Calculated properties

an isolated neutral He–Fe atom pair (lab energies for He on stationary Fe, classical scattering off the repulsive wall of the lowest electronic state found) was studied in scalar-relativistic r2SCAN (remark: not checked against measurements), where its nuclear stopping cross-section Sn(E) at E = 107 eV equals 15.3 eV Å², its nuclear stopping cross-section Sn(E) at E = 322 eV equals 22.2 eV Å², its nuclear stopping cross-section Sn(E) at E = 1072 eV equals 29.5 eV Å² and its nuclear stopping cross-section Sn(E) at E = 3215 eV equals 30.5 eV Å².
Intact adsorbed BuNH2 on clean Cu(111) surface (adsorbate coverage of 1.14 per nm²) was studied in r2SCAN on r2SCAN+rVV10 geometries, where its work function Φ of the adsorbate/substrate system equals 3.62 eV.
the gas-phase reaction BCl2(SH) → BCl2 + SH was studied in ωB97M(2)//PBE0-D3(BJ) (remark: not checked against measurements), where its bond dissociation enthalpy (BDE) at 298 K equals 442.6 kJ/mol.
Within r2SCAN, an O atom (bonded to 2 In and 2 Zn; 3.07 Å from the defect) at an O vacancy (charge +2; the missing O was bonded to 2 In and 2 Zn; nearest metals In at 2.1 Å, Zn at 2.6 Å, Zn at 2.6 Å, In at 2.7 Å and Zn at 3.2 Å) in a-InZnO (In:Zn = 1:3) (remark: not checked against measurements; a learned potential made the glass; includes a lasting rearrangement of the glass; without the cell's charged background, about 0.2 eV higher per unit of positive charge; with the core hole its sign may differ) is found to have an initial-state oxygen 1s core-electron binding energy minus its mean value in the film without defects of 0.56 eV and an initial-state O 1s core-level binding energy shift relative to the same atom in the defect-free structure of 0.26 eV.